Relaxed structures from a DFT study of an ordered monolayer of the phosphonic acid C8H19O3P (R-PO(OH)2 → RPO3H* + ½ H2, R = octyl) on bare Pd(111)

They can include metastable forms, forms that only their symmetry keeps from distorting, and reference structures, such as a clean host or a free molecule. Many lattices were held, and may come from another functional. Learned potentials proposed many of the starting structures, and made any amorphous part.

A slab (8 C, 18 H, 3 O, 1 P and 12 Pd atoms), relaxed in rev-vdW-DF2 with the first 6 atoms held:
42
Lattice="-4.1264 2.3824 0 0 -4.7647 0 0 0 42" pbc="T T F"
Pd -2.751 -3.176 1
Pd 0 -3.176 1
Pd -1.375 -0.794 1
Pd -1.375 -3.97 3.246
Pd -2.751 -1.588 3.246
Pd 0 -1.588 3.246
Pd -1.39 -2.389 5.503
Pd -2.764 -0.001 5.495
Pd -0.006 0.002 5.513
Pd -0.027 -3.194 7.771
Pd -1.389 -0.798 7.755
Pd -2.771 1.591 7.789
O -0.102 -3.016 9.86
O -2.757 1.495 9.963
H -2.027 -1.8 10.347
O -1.777 -0.824 10.473
P -3.079 0.113 10.532
H -0.257 -1.42 12.287
C -3.492 0.314 12.279
H -0.37 -3.976 12.416
H -2.673 0.873 12.765
C -3.774 -1.001 13.006
H -2.849 -1.606 13.054
C -0.188 -3.15 14.418
H -1.114 -2.546 14.355
H -1.196 -0.289 14.624
H -3.597 -0.151 14.992
C -0.48 -4.431 15.194
H -3.679 2.114 15.269
H -1.96 -3.568 16.512
C -1.032 -4.167 16.594
H -2.032 -1.304 16.843
H -0.317 -3.534 17.153
C -1.32 -0.665 17.4
H -0.391 -1.26 17.489
H -2.818 0.193 18.698
C -1.876 -0.377 18.795
H -2.834 -2.307 19.119
H -1.176 0.288 19.333
C -2.124 -1.633 19.624
H -1.188 -2.195 19.778
H -2.535 -1.391 20.617

A slab (8 C, 18 H, 3 O, 1 P and 12 Pd atoms), relaxed in rev-vdW-DF2 with the first 6 atoms held:
42
Lattice="-4.1264 2.3824 0 0 -4.7647 0 0 0 42" pbc="T T F"
Pd -2.751 -3.176 1
Pd 0 -3.176 1
Pd -1.375 -0.794 1
Pd -1.375 -3.97 3.246
Pd -2.751 -1.588 3.246
Pd 0 -1.588 3.246
Pd -1.38 -2.376 5.51
Pd -2.747 -0.001 5.488
Pd -0.004 -0.002 5.502
Pd -2.729 -3.16 7.75
Pd -4.121 -0.78 7.743
Pd -1.351 -0.79 7.803
O -2.836 1.483 9.887
O -1.38 -0.66 10.017
O -3.909 -0.836 10.128
H -3.68 -1.824 10.161
P -2.623 0.085 10.472
H -1.551 -2.677 12.31
C -2.72 0.273 12.266
H -3.724 0.703 12.431
H -2.727 -0.733 12.723
H -0.679 -4.1 12.887
C -1.663 -3.596 12.912
H -3.045 -2.761 14.341
C -2.052 -3.252 14.351
H -0.91 -1.421 14.517
H -2.19 0.579 14.929
C -1.07 -2.352 15.094
H -0.081 -2.847 15.151
H -2.539 -1.502 16.428
C -1.555 -2.004 16.501
H -0.417 -0.18 16.745
H -1.739 -2.939 17.063
C -0.604 -1.119 17.3
H -3.746 0.763 17.383
H -2.103 -0.273 18.604
C -1.131 -0.792 18.698
H -4.077 -1.37 19.028
H -1.344 -1.735 19.233
C -0.178 0.058 19.531
H -3.347 1.918 19.693
H -0.603 0.291 20.52

A slab (8 C, 18 H, 3 O, 1 P and 12 Pd atoms), relaxed in rev-vdW-DF2 with the first 6 atoms held:
42
Lattice="-4.1264 2.3824 0 0 -4.7647 0 0 0 42" pbc="T T F"
Pd -2.751 -3.176 1
Pd 0 -3.176 1
Pd -1.375 -0.794 1
Pd -1.375 -3.97 3.246
Pd -2.751 -1.588 3.246
Pd 0 -1.588 3.246
Pd -0.008 -4.757 5.505
Pd -1.385 -2.388 5.513
Pd -2.763 0.002 5.494
Pd -0.02 -3.163 7.788
Pd -2.761 -3.146 7.773
Pd -1.389 -0.783 7.753
O -4.034 -0.739 9.95
O -2.918 1.599 9.875
H -0.811 0.261 10.326
O -1.53 -0.445 10.447
P -2.991 0.221 10.527
H -0.181 -1.366 12.3
C -3.366 0.442 12.281
H -0.129 -3.889 12.571
H -2.576 1.083 12.712
H -2.566 -1.411 13.082
C -3.522 -0.854 13.078
H -0.794 -2.385 14.485
C -3.983 -0.593 14.513
H -0.825 -0.122 14.79
H -3.244 0.043 15.035
C -0.096 -4.247 15.323
H -3.285 -2.453 15.371
C -0.599 -3.97 16.739
H -1.528 -3.37 16.682
H -1.58 -1.113 17.007
H -3.992 -0.954 17.273
C -0.869 -0.465 17.557
H -4.061 1.33 17.645
H -2.369 0.393 18.85
C -1.423 -0.172 18.951
H -2.373 -2.105 19.284
H -0.727 -4.266 19.486
C -1.669 -1.424 19.787
H -0.732 -1.981 19.951
H -2.087 -1.176 20.776

A slab (16 C, 36 H, 6 O, 2 P and 28 Pd atoms), relaxed in rev-vdW-DF2 with the first 14 atoms held:
88
Lattice="-9.6282 2.3824 0 0 -4.7647 0 0 0 42" pbc="T T F"
Pd -5.502 -3.176 1
Pd -2.751 -3.176 1
Pd 0 -3.176 1
Pd -6.877 -0.794 1
Pd -4.126 -0.794 1
Pd -1.375 -0.794 1
Pd -8.253 1.589 1
Pd -1.375 -3.97 3.246
Pd -8.253 -1.588 3.246
Pd -5.502 -1.588 3.246
Pd -2.751 -1.588 3.246
Pd 0 -1.588 3.246
Pd -6.877 0.795 3.246
Pd -4.126 0.795 3.246
Pd -6.858 -2.393 5.491
Pd -4.129 -2.383 5.548
Pd -1.369 -2.396 5.483
Pd -8.235 -0.013 5.471
Pd -5.488 -0.003 5.51
Pd -2.754 -0.013 5.509
Pd -9.623 2.381 5.491
Pd -9.567 -0.836 7.744
Pd -1.351 -0.796 7.719
Pd -8.224 1.551 7.72
Pd -5.502 -3.2 7.822
Pd -2.739 -3.179 7.759
Pd -6.863 -0.829 7.758
Pd -4.108 -0.81 7.837
O -1.331 -0.848 9.84
O -9.373 -0.523 9.845
O -4.119 -0.627 9.99
O -5.81 1.341 10.021
H -2.01 -4.169 10.219
O -2.26 -3.183 10.263
P -0.98 -2.224 10.426
H -6.326 -1.994 10.38
O -6.613 -1.015 10.446
P -5.377 -0.016 10.603
H -9.232 2.267 11.78
C -0.748 -1.926 12.18
H -8.254 0.872 12.228
H -3.997 -2.783 12.334
C -5.183 0.166 12.402
H -1.695 -1.48 12.534
C -9.198 1.397 12.462
H -0.629 -2.891 12.703
H -3.061 0.529 12.658
H -5.123 -0.856 12.822
H -6.144 0.586 12.752
C -4.017 -3.735 12.896
H -8.09 -1.075 13.622
C -9.219 1.861 13.916
H -7.112 -2.452 14.128
H -0.561 -0.023 14.118
C -8.086 -1.953 14.296
C -4.104 -3.458 14.403
H -2.94 -1.637 14.354
H -5.07 -2.966 14.625
H -9.198 0.981 14.587
H -1.996 -3.078 14.742
C -2.968 -2.581 14.932
H -4.123 0.348 14.958
H -7.043 0.324 15.55
C -8.192 -1.502 15.752
H -9.168 -1 15.902
H -6.095 -1.072 16.065
C -7.072 -0.569 16.204
H -1.907 -0.426 16.3
H -8.214 -2.392 16.408
C -3.078 -2.243 16.42
H -4.048 -1.744 16.61
H -0.975 -1.852 16.761
C -1.946 -1.344 16.92
H -3.1 -3.177 17.014
H -6.033 -3.069 17.484
C -7.216 -0.128 17.661
H -8.191 0.378 17.787
H -5.113 0.287 18.05
C -6.089 0.796 18.118
H -0.862 -3.907 18.26
H -7.255 -1.022 18.312
C -2.076 -0.952 18.392
H -3.042 -0.434 18.545
H -9.593 1.807 18.802
C -0.934 -0.056 18.873
H -2.122 -1.866 19.012
H -6.223 1.124 19.161
H -1.072 0.252 19.921

A slab (16 C, 36 H, 6 O, 2 P and 28 Pd atoms), relaxed in rev-vdW-DF2 with the first 14 atoms held:
88
Lattice="-9.6282 2.3824 0 0 -4.7647 0 0 0 42" pbc="T T F"
Pd -5.502 -3.176 1
Pd -2.751 -3.176 1
Pd 0 -3.176 1
Pd -6.877 -0.794 1
Pd -4.126 -0.794 1
Pd -1.375 -0.794 1
Pd -8.253 1.589 1
Pd -1.375 -3.97 3.246
Pd -8.253 -1.588 3.246
Pd -5.502 -1.588 3.246
Pd -2.751 -1.588 3.246
Pd 0 -1.588 3.246
Pd -6.877 0.795 3.246
Pd -4.126 0.795 3.246
Pd -9.612 -2.376 5.479
Pd -4.126 -2.391 5.498
Pd -1.366 -2.389 5.456
Pd -8.232 -0.007 5.476
Pd -2.747 -0.012 5.476
Pd -6.866 -2.4 5.556
Pd -5.49 -0.013 5.573
Pd -2.685 -3.191 7.72
Pd -9.608 -0.827 7.723
Pd -1.355 -0.801 7.701
Pd -8.203 1.587 7.749
Pd -5.445 -3.186 7.848
Pd -6.833 -0.799 7.81
Pd -4.067 -0.801 7.798
O -9.219 0.751 9.537
O -7.255 -0.904 9.869
O -5.251 -3.017 10.044
O -3.594 -1.02 9.967
H -3.052 0.421 10.332
O -2.752 -3.37 10.416
P -8.23 0.077 10.534
P -3.984 -2.361 10.602
H -6.607 1.514 10.816
H -0.311 -3.763 11.268
O -7.427 1.187 11.332
C -9.196 -0.76 11.801
H -5.371 -0.312 12.129
H -0.977 -1.559 12.265
H -8.508 -1.453 12.315
C -4.148 -2.092 12.378
H -6.274 -1.75 12.592
H -3.194 -1.629 12.689
C -0.243 -2.194 12.797
C -5.333 -1.206 12.776
H -4.199 -3.077 12.876
H -9.117 0.876 13.22
H -1.721 -3.603 13.534
C -0.922 -2.952 13.94
H -6.61 0.897 14.038
C -5.259 -0.785 14.244
H -0.184 -3.637 14.404
H -4.337 -0.19 14.41
H -2.248 -1.355 14.576
H -7.384 -0.589 14.597
C -6.469 0.026 14.708
H -5.153 -1.685 14.883
C -1.492 -2.03 15.018
H -0.687 -1.367 15.389
H -2.899 -3.467 15.823
H -7.725 -2.607 15.986
C -2.108 -2.785 16.194
C -6.343 0.499 16.156
H -5.432 1.121 16.257
H -1.339 -3.439 16.649
H -8.458 0.661 16.577
C -7.551 1.291 16.655
H -3.504 -1.254 16.829
H -6.184 -0.378 16.816
C -2.691 -1.866 17.268
H -1.916 -1.145 17.593
H -8.796 -1.311 17.939
C -7.4 1.784 18.094
H -3.986 -3.35 18.16
H -6.49 -2.358 18.169
C -3.225 -2.619 18.488
C -8.61 -2.186 18.584
H -9.522 1.959 18.571
H -7.229 0.916 18.759
H -2.406 -3.215 18.932
H -4.639 -1.083 19.127
C -3.821 -1.693 19.547
H -8.469 -1.82 19.613
H -3.061 -0.995 19.937
H -4.227 -2.259 20.399

A slab (16 C, 36 H, 6 O, 2 P and 28 Pd atoms), relaxed in rev-vdW-DF2 with the first 14 atoms held:
88
Lattice="-9.6282 2.3824 0 0 -4.7647 0 0 0 42" pbc="T T F"
Pd -5.502 -3.176 1
Pd -2.751 -3.176 1
Pd 0 -3.176 1
Pd -6.877 -0.794 1
Pd -4.126 -0.794 1
Pd -1.375 -0.794 1
Pd -8.253 1.589 1
Pd -1.375 -3.97 3.246
Pd -8.253 -1.588 3.246
Pd -5.502 -1.588 3.246
Pd -2.751 -1.588 3.246
Pd 0 -1.588 3.246
Pd -6.877 0.795 3.246
Pd -4.126 0.795 3.246
Pd -0.021 -4.759 5.496
Pd -6.871 -2.389 5.465
Pd -4.127 -2.394 5.515
Pd -1.38 -2.388 5.521
Pd -8.249 -0.013 5.451
Pd -5.482 0.001 5.511
Pd -2.744 -0.024 5.557
Pd -6.881 -0.818 7.719
Pd -8.248 1.564 7.671
Pd -5.542 -3.202 7.791
Pd -2.747 -3.17 7.788
Pd -9.605 -0.83 7.751
Pd -4.128 -0.799 7.809
Pd -1.371 -0.794 7.845
O -8.848 -0.393 9.676
O -0.986 -0.866 9.918
O -5.98 -2.859 9.969
O -4.257 -0.917 9.971
H -3.796 0.523 10.41
O -3.519 -3.269 10.557
P -4.73 -2.233 10.612
P -9.514 0.67 10.579
H -7.535 1.727 10.639
O -8.359 1.575 11.2
H -1.376 -3.196 11.614
C -0.597 -2.526 12.017
H -6.188 -0.084 11.988
C -5.018 -1.886 12.358
H -9.433 -0.781 12.448
H -7.147 -1.485 12.46
H -1.934 -0.917 12.574
H -4.074 -1.441 12.721
C -6.2 -0.958 12.664
H -5.13 -2.854 12.88
C -1.184 -1.57 13.06
H -0.397 -0.896 13.445
H -2.576 -3.039 13.83
H -7.488 1.2 13.869
C -6.158 -0.495 14.123
C -1.825 -2.326 14.225
H -5.232 0.092 14.29
H -8.282 -0.265 14.453
C -7.361 0.34 14.556
H -1.057 -2.951 14.723
H -6.071 -1.379 14.785
H -3.251 -0.788 14.759
C -2.482 -1.409 15.256
H -1.734 -0.694 15.648
H -8.595 -2.253 15.797
H -3.857 -2.897 16.017
C -7.238 0.835 15.998
H -6.319 1.447 16.097
C -3.119 -2.172 16.417
H -9.355 1.027 16.387
C -8.441 1.647 16.474
H -7.095 -0.033 16.671
H -2.345 -2.783 16.92
H -4.607 -0.693 16.954
C -3.799 -1.27 17.445
H -0.051 -3.315 17.728
H -3.074 -0.517 17.811
C -8.306 -2.617 17.913
H -7.392 -2.001 17.996
H -5.095 -2.791 18.269
C -9.516 -1.808 18.379
H -0.806 -0.035 18.35
C -4.374 -2.037 18.636
H -8.153 1.283 18.586
H -3.563 -2.609 19.124
H -5.859 -0.537 19.197
H -9.389 -1.441 19.41
C -5.051 -1.128 19.661
H -4.331 -0.414 20.093
H -5.491 -1.705 20.489

A slab (16 C, 36 H, 6 O, 2 P and 28 Pd atoms), relaxed in rev-vdW-DF2 with the first 14 atoms held:
88
Lattice="-9.6282 2.3824 0 0 -4.7647 0 0 0 42" pbc="T T F"
Pd -5.502 -3.176 1
Pd -2.751 -3.176 1
Pd 0 -3.176 1
Pd -6.877 -0.794 1
Pd -4.126 -0.794 1
Pd -1.375 -0.794 1
Pd -8.253 1.589 1
Pd -1.375 -3.97 3.246
Pd -8.253 -1.588 3.246
Pd -5.502 -1.588 3.246
Pd -2.751 -1.588 3.246
Pd 0 -1.588 3.246
Pd -6.877 0.795 3.246
Pd -4.126 0.795 3.246
Pd -0.002 -4.754 5.514
Pd -4.152 -2.397 5.462
Pd -1.378 -2.395 5.457
Pd -8.252 0.008 5.548
Pd -5.525 -0.007 5.498
Pd -2.752 -0.029 5.474
Pd -6.891 -2.379 5.566
Pd -2.825 -3.225 7.677
Pd -4.173 -0.817 7.717
Pd -1.475 -0.843 7.738
Pd -5.552 -3.166 7.783
Pd -0.092 -3.227 7.765
Pd -8.296 1.623 7.819
Pd -6.942 -0.765 7.873
O -0.974 -2.145 9.539
O -5.024 -3.373 9.924
O -8.646 1.893 9.903
H -4.472 -1.951 10.214
O -4.167 -0.971 10.22
O -6.687 -0.594 10.161
P -0.037 -1.428 10.559
P -5.363 0.044 10.579
H -8.063 -0.444 10.959
H -1.447 0.347 11.141
O -8.918 -0.138 11.431
C -1.127 -0.553 11.699
H -2.028 -1.182 11.818
H -6.43 -2.66 12.343
C -5.232 0.286 12.362
H -4.212 0.691 12.506
H -5.245 -0.706 12.847
H -9.214 -2.009 12.913
H -7.247 0.715 13.05
C -6.27 1.223 12.992
C -0.535 -0.166 13.058
H -1.768 -3.167 13.203
H -0.308 -1.078 13.639
C -1.511 -4.043 13.832
H -2.461 0.171 13.991
H -4.858 -2.552 14.3
C -5.818 -3.101 14.385
H -7.095 -1.351 14.515
H -0.052 -2.984 15.029
H -5.59 0.767 14.996
C -6.829 -2.233 15.132
C -0.991 -3.551 15.181
H -7.772 -2.797 15.27
H -2.274 -1.81 15.278
H -0.723 -4.419 15.816
C -2.008 -2.676 15.917
H -2.948 -3.248 16.053
H -5.355 -1.208 16.336
C -6.297 -1.772 16.489
H -7.564 -0.026 16.693
H -6.017 -2.66 17.089
H -0.598 -1.582 17.145
C -1.526 -2.171 17.276
C -7.274 -0.913 17.29
H -2.849 -0.464 17.373
H -8.211 -1.479 17.462
H -1.246 -3.035 17.91
C -2.568 -1.325 18.009
H -3.491 -1.92 18.138
H -5.773 0.117 18.456
C -6.705 -0.455 18.634
H -7.999 1.285 18.875
H -6.406 -1.342 19.223
H -1.16 -0.237 19.275
C -2.088 -0.825 19.372
C -7.688 0.392 19.442
H -8.6 -0.18 19.68
H -2.842 -0.187 19.859
H -1.872 -1.668 20.049
H -7.246 0.732 20.392

A slab (8 C, 18 H, 3 O, 1 P and 16 Pd atoms), relaxed in rev-vdW-DF2 with the first 8 atoms held:
46
Lattice="-5.5019 0 0 0 -4.7647 0 0 0 42" pbc="T T F"
Pd -2.751 -3.176 1
Pd 0 -3.176 1
Pd -4.126 -0.794 1
Pd -1.375 -0.794 1
Pd -4.126 -3.97 3.246
Pd -1.375 -3.97 3.246
Pd -2.751 -1.588 3.246
Pd 0 -1.588 3.246
Pd -4.119 -2.411 5.49
Pd -1.382 -2.394 5.531
Pd -5.495 -0.026 5.478
Pd -2.74 -0.017 5.502
Pd -5.477 -3.234 7.738
Pd -4.111 -0.844 7.736
Pd -2.751 -3.223 7.799
Pd -1.33 -0.865 7.786
O -1.104 -0.496 9.851
O -2.871 -3.347 9.957
H -3.246 -1.885 10.482
P -2.302 -4.643 10.58
O -3.495 -0.923 10.707
H -0.744 -2.407 11.66
H -5.194 -3.786 11.969
C -1.793 -4.227 12.258
C -0.596 -3.268 12.339
H -2.683 -3.786 12.744
H -1.583 -0.406 12.791
H -4.823 -0.957 13.293
H -3.782 -2.316 13.69
C -0.397 -2.78 13.777
C -4.727 -1.818 13.98
H -1.329 -2.284 14.114
H -0.274 -3.652 14.447
H -3.499 -4.29 15.023
C -4.624 -1.333 15.428
H -2.5 -0.92 15.435
H -0.063 -0.817 15.702
C -3.443 -0.402 15.697
H -4.559 -2.208 16.103
H -2.145 -2.921 16.736
C -3.367 -4.685 17.147
H -1.216 -4.342 17.257
H -4.296 -4.14 17.397
C -2.157 -3.79 17.415
H -3.338 -0.796 17.821
H -2.151 -3.411 18.449

A slab (8 C, 18 H, 3 O, 1 P and 16 Pd atoms), relaxed in rev-vdW-DF2 with the first 8 atoms held:
46
Lattice="-5.5019 0 0 0 -4.7647 0 0 0 42" pbc="T T F"
Pd -2.751 -3.176 1
Pd 0 -3.176 1
Pd -4.126 -0.794 1
Pd -1.375 -0.794 1
Pd -4.126 -3.97 3.246
Pd -1.375 -3.97 3.246
Pd -2.751 -1.588 3.246
Pd 0 -1.588 3.246
Pd -4.141 -2.399 5.5
Pd -1.381 -2.4 5.483
Pd -5.497 -0.007 5.53
Pd -2.758 -0.025 5.487
Pd -2.77 -3.208 7.729
Pd -1.405 -0.825 7.745
Pd -0.043 -3.219 7.799
Pd -4.127 -0.822 7.785
O -3.918 -1.114 9.862
O -0.179 -3.034 9.952
H -0.562 -4.496 10.478
P -5.12 -1.738 10.58
O -0.814 -0.694 10.698
H -3.577 -3.977 11.663
H -2.525 -2.6 11.982
C -3.431 -3.118 12.345
C -4.626 -2.157 12.261
H -0.018 -2.599 12.738
H -4.418 -1.215 12.799
H -2.158 -0.664 13.298
H -1.122 -4.07 13.712
C -3.241 -3.61 13.782
C -2.07 -4.571 13.99
H -4.174 -4.107 14.113
H -3.122 -2.739 14.456
H -0.837 -2.096 15.037
C -1.98 -0.298 15.437
H -5.355 -0.696 15.472
C -0.797 -1.223 15.717
H -2.921 -0.821 15.698
H -1.928 -4.19 16.116
H -4.991 -3.459 16.758
C -0.738 -1.713 17.164
H -4.088 -2.031 17.309
C -5.024 -2.597 17.445
H -1.666 -2.269 17.396
H -0.729 -0.841 17.844
H -5.031 -2.986 18.475

A slab (8 C, 18 H, 3 O, 1 P and 16 Pd atoms), relaxed in rev-vdW-DF2 with the first 8 atoms held:
46
Lattice="-5.5019 0 0 0 -4.7647 0 0 0 42" pbc="T T F"
Pd -2.751 -3.176 1
Pd 0 -3.176 1
Pd -4.126 -0.794 1
Pd -1.375 -0.794 1
Pd -4.126 -3.97 3.246
Pd -1.375 -3.97 3.246
Pd -2.751 -1.588 3.246
Pd 0 -1.588 3.246
Pd -4.14 -2.407 5.497
Pd -1.381 -2.411 5.486
Pd -5.497 -0.012 5.532
Pd -2.757 -0.028 5.481
Pd -2.773 -3.226 7.738
Pd -1.41 -0.846 7.735
Pd -0.058 -3.238 7.815
Pd -4.147 -0.838 7.765
O -0.188 -2.908 9.937
O -3.91 -1.01 9.89
H -3.51 -4.332 10.338
O -3.219 -3.365 10.498
P -4.419 -2.317 10.543
H -2.831 -0.728 12.224
C -4.663 -1.891 12.284
H -5.427 -1.092 12.302
H -5.085 -2.763 12.814
C -3.344 -1.417 12.92
H -2.669 -2.283 13.039
H -1.703 -4.319 14.005
H -4.213 -4.613 14.135
C -3.514 -0.699 14.258
C -2.174 -0.184 14.787
H -1.487 -1.041 14.937
H -3.981 -1.374 15.002
H -0.454 -3.01 15.777
H -2.954 -3.287 15.934
C -2.27 -4.146 16.083
C -0.912 -3.638 16.568
H -0.226 -4.497 16.702
H -2.733 -0.004 16.873
H -4.641 -1.704 17.571
H -1.662 -1.979 17.733
C -0.98 -2.839 17.869
C -5.113 -2.345 18.336
H -4.429 -3.189 18.523
H -1.437 -3.468 18.656
H -5.185 -1.758 19.265

A slab (8 C, 18 H, 3 O, 1 P and 16 Pd atoms), relaxed in rev-vdW-DF2 with the first 8 atoms held:
46
Lattice="2.7509 4.7647 0 -2.7509 4.7647 0 0 0 42" pbc="T T F"
Pd 0 1.589 1
Pd -1.375 3.971 1
Pd 1.376 3.971 1
Pd 0 6.354 1
Pd 0 3.177 3.246
Pd -1.375 5.559 3.246
Pd 1.376 5.559 3.246
Pd 0 7.942 3.246
Pd -1.367 2.4 5.494
Pd 1.37 2.388 5.506
Pd -2.729 4.768 5.513
Pd 0.005 4.776 5.504
Pd 1.402 4.006 7.746
Pd 0.023 6.403 7.735
Pd 0.035 1.617 7.766
Pd -1.342 4.017 7.844
O -0.285 1.395 9.82
O -1.06 3.883 10.094
H -0.175 5.797 10.456
O 0.034 6.767 10.461
P -1.148 2.429 10.553
H 2.07 4.861 12.028
C -0.676 2.25 12.289
H 0.409 2.456 12.314
C 1.781 5.595 12.803
H -1.179 3.021 12.896
H 0.69 5.481 12.957
H -1.891 5.302 13.908
H -0.481 7.889 13.85
C -0.231 0.495 14.099
C 2.15 3.882 14.65
H -0.435 1.268 14.865
H 1.073 3.87 14.912
H -1.45 3.47 15.592
H -0.049 6.099 15.612
C 0.227 8.231 15.866
C -0.15 6.856 16.415
H -1.222 6.854 16.696
H 0.119 8.99 16.664
H 1.757 6.43 17.339
H 0.405 4.277 17.379
C 0.687 6.428 17.621
C 0.298 5.051 18.158
H 0.585 7.184 18.422
H -0.754 5.038 18.489
H 0.922 4.754 19.015
